thermal ALD of Mo on Mo(110) from MoOCl3, then HCOOH, doses: 10 Pa for 2 s then 100 Pa for 10 s, with 5 s purges; a mean-field microkinetic model on optB88-vdW//rev-vdW-DF2 (worse than guessing on published processes) (remark: this model missed its lab check; saturation is unsure, as dense layers rebuild the surface; no growth of Mo, with solid C favoured; that may be false, as this functional puts deposition too far uphill; not yet steady; the outcome rests on a by-product's vapour pressure, which is very unsure); net Mo growth per cycle (100 °C) 0.0099 atoms/nm²